Simulation summary

Compound  Functional  Remark  Reaction energy (each species adsorbed separately) [eV]
surface reaction CH3CCC_ads → CH2CCC_ads + H_ads on CoSi2(110), Co/Si termination  optB88-vdW//rev-vdW-DF2  not checked against measurements  0.40